monoclinic Al5Cu3Ir2 (space group C2/m) by mBEEF => density of electronic states g(E) within roughly 0.4 eV on either side of the Fermi level 0.303 states/eV per atom
trigonal PtSnHfS6 (space group P312), free-standing 2D crystal, 1 layer by EV93 => computed min. direct gap 2.122 eV
hexagonal Mg15Sb (space group P-6m2) by r²SCAN => density of electronic states g(E) within roughly 0.4 eV on either side of the Fermi level 0.373 states/eV per atom
O′3-type Na3SbCo2O6, (0 1 0) surface plane, 9.1 Å film by r²SCAN+rVV10 => magnetization M 0.50 μB/atom